Simulation summary

Calculations on a rhenium atom occupying a magnesium lattice site in orthorhombic MgZnO$_2$ in #26 (alloy with an ordered atomic arrangement) with r2SCAN yield a Bader charge of the Re atom (defect charge +4) of 2.72 e, a Bader charge of the Re atom (defect charge +3) of 2.43 e and a Bader charge of the Re atom (defect charge 0) of 1.41 e.